Computed values

Within r2SCAN meta-GGA, Ga4 Ti2 Zr1 in I4/mmm, No. 139 is found to have a ΔH<sub>f</sub> of -0.6 eV atom⁻¹.

Within HSE06 hybrid DFT, Li3 Ni2 O6 Ru1 in C2/m, No. 12 is found to have a ΔH<sub>f</sub> of -1.6 eV atom⁻¹.